PBEsol run on double perovskite NbLa₂LiO₆, -1% biaxial strain in the (001) plane (remark: without LO-TO splitting) finished: highest phonon wavenumber at q = 0 (without LO–TO splitting) = 712 cm-1
r2SCAN run on Be₄CdS₂Se₃ in #44, +1.5% uniaxial strain along [010] finished: V/N = 18 Å³ per atom
PET-OMAD-S+D3(BJ) (machine-learned potential) run on ordered Ga₀.₇₅Al₀.₂₅N in #160 (remark: without LO-TO splitting) finished: highest phonon wavenumber at q = 0 (without LO–TO splitting) = 774 cm-1
PBEsol run on CdSnO3 in Cmcm (remark: doubtful) finished: ⟨ε∞⟩ = 5.658, polarization-averaged long-wavelength refractive index = 2.379